Calculated properties

According to DD-PBE0 on HSE06 geometries, the silicon-vacancy pair (SiAl–VAl) in wurtzite AlN (charge -1, spin 1/2, about C1 symmetry, nucleus: N with 4 Al at 1.89 to 1.90 Å, 2.9 Å from the atom with the most spin) has an isotropic hyperfine parameter A_iso of ¹⁴N of 4.19 MHz, a dipolar hyperfine coupling T of ¹⁴N (A∥ = A_iso + 2T) of 1.93 MHz, a ¹⁴N nuclear quadrupole coupling constant of 0.07 MHz and a net unpaired spin inside the atomic Voronoi polyhedron of 0.033 electrons.
According to PBEsol on HSE06 geometries, Fe on Ga's site next to interstitial N in wurtzite GaN (P63mc) (charge -1, spin 3/2, about Cs symmetry, nucleus: N with 1 N at 1.39 Å, 2 Ga at 1.86 to 2.03 Å and 1 Fe at 1.91 Å, part of the defect, 1.91 Å from the atom with the most spin, mean of 2 alike) has an isotropic hyperfine parameter A_iso of ¹⁴N of 1.91 MHz, a dipolar hyperfine coupling T of ¹⁴N (A∥ = A_iso + 2T) of -1.41 MHz, a ¹⁴N nuclear quadrupole coupling constant of -3.20 MHz and a net unpaired spin inside the atomic Voronoi polyhedron of -0.018 electrons.
According to PBEsol on HSE06 geometries, the carbon-carbon pair (CB–CB) in BN (#216) (charge +1, spin 1/2, about Cs symmetry, nucleus: N with 1 C at 1.42 Å and 2 B at 1.53 Å, 2.09 Å from the atom with the most spin) has an isotropic hyperfine parameter A_iso of ¹⁴N of 65.6 MHz, a dipolar hyperfine coupling T of ¹⁴N (A∥ = A_iso + 2T) of 8.34 MHz and a net unpaired spin inside the atomic Voronoi polyhedron of 0.153 electrons.